Nb$_4$FeBe in P4/mcc, no. 124; r2SCAN; energy of formation 0.00 eV per atom